SevenNet-0+D3(BJ) (machine-learned potential) predicts that monoclinic Ba3Sr2N2S2 in Cm, monoclinic has a formation energy of -1.24 eV/atom. DFT (PBEsol) predicts that rhombohedral In4AlN2As3 in R3m, rhombohedral has a formation energy of 0.07 eV/atom. DFT (PBEsol) gives Ti2FeIr2PtAl2 in P-4m2 a formation energy of -0.87 eV/atom. MS2 predicts that hexagonal TiNbAlN in P-6m2, hexagonal has a formation energy of -1.03 eV/atom. HSE06 hybrid DFT predicts that Mg5ScPd3Zn3 in Imm2 (remark: doubtful: it includes the strain energy of another functional's geometry) has a formation energy of -0.51 eV/atom. vdW-DF predicts that tetragonal Co3Cu in P4/mmm, tetragonal (remark: doubtful: it includes the strain energy of another functional's geometry) has a formation energy of 0.12 eV/atom. PET-MAD-S 1.6 (machine-learned potential) gives rhombohedral Be2CdZnSe4 in R3m, rhombohedral a formation energy of -0.80 eV/atom. r2SCAN+rVV10 predicts that tetragonal NaGaGeO4 in I-4, tetragonal has a formation energy of -2.00 eV/atom. HSE06 hybrid DFT gives monoclinic Mg2Ru2O8ClF in Cm, monoclinic (remark: doubtful: it relaxed to a cell whose proportions differ from the given one's by over 8%) a formation energy of -1.29 eV/atom. HSE06 hybrid DFT predicts that hexagonal Na6AgAuO2 in P-6m2, hexagonal has a formation energy of -0.59 eV/atom. optB86b-vdW gives hexagonal MgCu3B in P63/mmc, hexagonal a formation energy of 0.08 eV/atom. rVV10 predicts that rhombohedral Sc4Te3 in R-3m, rhombohedral has a formation energy of -0.83 eV/atom.